Calculated properties

Compound; Space group; System; Method; Remark; Result; lab value
Pd9PtAl4; P1, #1; dopants far apart; PET-OMat-S (machine-learned potential); -; defect–defect interaction energy (negative if attractive) 0.135 eV; -
TiV; P4/nmm; Nb substituting for Ti, 1 in 16; r2SCAN+SOC; -; average DOS within approximately ±0.4 eV of the Fermi level 1.470 states/eV per atom; -
Ta4Nb4CN3; P3m1, #156; neutral carbon antisite on the nitrogen site (C_{N}) (site 3 of 3), 48-atom supercell, elemental reference states; r²SCAN; -; ΔEf 0.51 eV; -
Mg3La4Ag; P4/mmm; neutral N interstitial, 32-atom cell, from the pure elements; SevenNet-0 (machine-learned potential); -; ΔEf -2.55 eV; -
hexagonal HfB2; -; (10-11) slab, t_film = 6.4 Å; HSE; -; work function Φ 4.15 eV; HfB2 (P6/mmm): work function = 3.5 eV (thermionic emission)
Ti2MoPd; P4/mmm; Re substituting for Mo, 1 in 8; GGA-PBEsol; -; energy of substitution -0.60 eV; -
Pb8S5Se3; Cm, #8; antimony at the selenium position (Sb_{Se}) (site 3 of 3), doped with 11.1% antimony; r²SCAN; -; "unit-cell edge length a 18.67 Å; lattice parameter b 4.286 Å; unit-cell edge length c 14.19 Å; mean dopant-site bond length (CN = 6) 3.078 Å; relative change in mean atomic volume 0.175 %"; -
CoNi3Cu2Al6; Amm2; -; DFT-LDA; -; average DOS within approximately ±0.4 eV of the Fermi level 0.388 states/eV per atom; -
Pt3In; C2/m, #12; tin at the indium position (Sn_{In}), substitution level 1/8; r²SCAN; -; energy of substitution 0.37 eV; -
Ca2AgAl7; C222, #21; tin at the aluminum position (Sn_{Al}) (site 4 of 5), substitution level 1/21; GGA-PBEsol; -; energy of substitution 0.02 eV; -
ScPtAgZn; F-43m, #216; -; r2SCAN+rVV10+SOC; -; "average DOS within approximately ±0.2 eV of the Fermi level 0.472 states/eV per atom; mean Fermi speed 6.412 10⁵ m/s"; -
Hf2Pt2GaBi; I-42d, #122; -; GGA-PBEsol; -; "mh* (harmonic average over directions) 0.368 m_0; Hill shear modulus 58.56 GPa; Young's modulus E in the Hill approximation 154.5 GPa; c11 204.6 GPa; c12 112.8 GPa"; -
ZrTa2C3; I4/mmm, #139; (001) slab, t_film = 13.5 Å; r2SCAN+rVV10; -; average DOS within approximately ±0.2 eV of the Fermi level 0.331 states/eV per atom; -
TaNbRu4Rh2; Pmm2, #25; neutral ruthenium vacancy (V_{Ru}) (site 4 of 4), 32-atom supercell, elemental reference states; r2SCAN+SOC; doubtful: it includes the strain energy of another functional's geometry; ΔEf 2.21 eV; -
Ge; P-3m1, #164; substitutional chromium (Cr_{Ge}), substitution level 1/36; r2SCAN+rVV10; doubtful; energy of substitution 1.79 eV; -
Sc3GaN4; Cmmm, #65; neutral scandium antisite on the gallium site (Sc_{Ga}), 32-atom supercell, elemental reference states; PET-OMat-S (machine-learned potential); -; ΔEf -4.03 eV; -